Within Boltzmann equation in r²SCAN+rVV10, Mg3VS4 (R-3m) is found to have a share of the lattice thermal conductivity that is tunnelling between modes at 300 K by the Boltzmann equation in r2SCAN of 3.78 % and a mean width of the phonons, as a share of their frequency, at 300 K by the Boltzmann equation in r2SCAN of 1.10 %. NiGeS (Pbca) was studied in Boltzmann equation in r²SCAN+rVV10, where its share of the lattice thermal conductivity that is tunnelling between modes at 300 K by the Boltzmann equation in r2SCAN equals 1.00 % and its mean width of the phonons, as a share of their frequency, at 300 K by the Boltzmann equation in r2SCAN equals 0.40 %.